At the r2SCAN+D3(BJ) level, NbSn2S5Se (space group P3m1) shows a formation energy of -0.74 eV per atom. At the PBE level, Ti2AlRuO6 (space group R3) shows a formation energy of -2.43 eV per atom.